1. ScBaNaCl₆ in No. 163: r²SCAN+rVV10 shifted to the HSE06 gap energy at which direct absorption first reaches 1 per micrometre 5.75 eV, calculated absorption edge offset above Eg 0.03 eV, energy at which direct absorption first reaches 10 per micrometre 5.79 eV, direct absorption coefficient at 589 nm 0.00 per μm, ideal solar conversion efficiency of a 0.5 micron thick PV cell without phonon-assisted absorption 0.0 %
2. NaSn₂As₃O₁₂ in No. 167: r²SCAN shifted to the HSE06 gap energy at which direct absorption first reaches 1 per micrometre 5.23 eV, calculated absorption edge offset above Eg 1.13 eV, energy at which direct absorption first reaches 10 per micrometre 5.87 eV, direct absorption coefficient at 589 nm 0.00 per μm, ideal solar conversion efficiency of a 0.5 micron thick PV cell without phonon-assisted absorption 0.0 %
3. CeFrS₂ in No. 166: r²SCAN+rVV10 shifted to the HSE06 gap energy at which direct absorption first reaches 1 per micrometre 2.88 eV, calculated absorption edge offset above Eg 0.06 eV, energy at which direct absorption first reaches 10 per micrometre 5.22 eV, direct absorption coefficient at 589 nm 0.00 per μm, ideal solar conversion efficiency of a 0.5 micron thick PV cell without phonon-assisted absorption 5.2 %
4. C₄H₂Ag₂O₄ in No. 14: r²SCAN+rVV10 shifted to the HSE06 gap energy at which direct absorption first reaches 1 per micrometre 3.28 eV, calculated absorption edge offset above Eg 0.23 eV, energy at which direct absorption first reaches 10 per micrometre 3.38 eV, direct absorption coefficient at 589 nm 0.00 per μm, ideal solar conversion efficiency of a 0.5 micron thick PV cell without phonon-assisted absorption 2.3 %
5. VCaTeO₆ in No. 163: r²SCAN shifted to the HSE06 gap energy at which direct absorption first reaches 1 per micrometre 3.01 eV, calculated absorption edge offset above Eg 0.12 eV, energy at which direct absorption first reaches 10 per micrometre 3.73 eV, direct absorption coefficient at 589 nm 0.00 per μm, ideal solar conversion efficiency of a 0.5 micron thick PV cell without phonon-assisted absorption 3.8 %
6. Ca2CdCl6 in C2/m: r²SCAN+rVV10 shifted to the HSE06 gap energy at which direct absorption first reaches 1 per micrometre 5.54 eV, calculated absorption edge offset above Eg 0.17 eV, energy at which direct absorption first reaches 10 per micrometre 6.33 eV, direct absorption coefficient at 589 nm 0.00 per μm, ideal solar conversion efficiency of a 0.5 micron thick PV cell without phonon-assisted absorption 0.0 %
7. PtFr₂H₄ in No. 139: r²SCAN+rVV10 shifted to the HSE06 gap energy at which direct absorption first reaches 1 per micrometre 3.47 eV, calculated absorption edge offset above Eg 0.27 eV, energy at which direct absorption first reaches 10 per micrometre 4.02 eV, direct absorption coefficient at 589 nm 0.00 per μm, ideal solar conversion efficiency of a 0.5 micron thick PV cell without phonon-assisted absorption 1.2 %
8. C20H40Cl2CoN8O6 in P-1: r²SCAN+rVV10 shifted to the HSE06 gap energy at which direct absorption first reaches 1 per micrometre 6.28 eV, calculated absorption edge offset above Eg 1.67 eV, energy at which direct absorption first reaches 10 per micrometre 7.90 eV, direct absorption coefficient at 589 nm 0.00 per μm, ideal solar conversion efficiency of a 0.5 micron thick PV cell without phonon-assisted absorption 0.0 %